Simulation summary

Crystal & Symmetry & System & Theory & Remark & Result \\
\hline
Sr₃Ga₃SbSi₂O₁₄ & P321, No. 150 & point defect Mgᵢ & the study of a defect (r²SCAN, against HSE06's band edges, with one trapped carrier's self-interaction removed) & - & defect formation energy E_f (EF at midgap, most favorable chemical potentials) 1.64 eV; energy to form the interstitial from its elemental reservoir at a mid-gap Fermi level -1.74 eV \\
NdNiAl₂ intermetallic & Cmcm, No. 63 & - & r2SCAN meta-GGA & 4f moments left out & magnetization M 0.00 μB per atom \\
strontium calcium oxide (Sr₃CaO₄) & Pm3̄m, No. 221 & point defect Liᵢ & a hydrogen-like model (on r²SCAN's band mass) & a hydrogen-like estimate & EC − ED 0.01 eV; deepest defect energy level (above the VBM or below the CBM, whichever is closer) 0.01 eV \\
Ag₂HgSiSe₃S & Cm, No. 8 & - & NEVPT2 & - & E(⁴T_1(F)) of Co²⁺ 0.69 eV; energy of the ⁴T_1(⁴P) absorption band of Co²⁺ 2.33 eV \\
ScTa2C3 & Immm & (010) surface & r2SCAN meta-GGA & - & WF 3.51 eV \\
Mg₂Pt₃Sn₂ intermetallic & R3m, No. 160 & - & r2SCAN meta-GGA & - & magnetization M 0.00 μB per atom \\
Cu₂ZnGeTe₂S₂ & Pmn2₁, No. 31 & - & HSEsol & - & calculated minimum direct energy gap 1.69 eV; crystallographic density Dx 5.48 g/cc; formation energy with respect to competing phases 36 meV/atom \\
MgRuO4 & I41md & - & r2SCAN meta-GGA & - & crystallographic density Dx 4.91 g/cc; formation energy with respect to competing phases 76 meV/atom; cohesive energy per atom 4.80 eV atom⁻¹; density of states at the Fermi level 0.16 per eV per atom \\